At the one-shot HSE06 on r2SCAN+rVV10 orbitals and geometries level, a free-standing (101) film of 6 cation layers cut from polar orthorhombic (Pca21) Hf0.5Zr0.5O2 (polar axis c, Hf and Zr in alternate planes, with 3 H2O taken up on each face and 1 × (H⁺ taken off on the positive face and H⁺ added on the negative face) per 37 Å² cell) (remark: not checked against measurements; sensitive to the arrangement of H) shows an ionization potential change ΔI compared with the bare slab (bulk valence band top to vacuum level, both faces averaged) of -0.83 eV.